Formula; Space group; Case; Theory; Work function [eV]
WAlB; Cmcm; (010) surface; r²SCAN; 3.4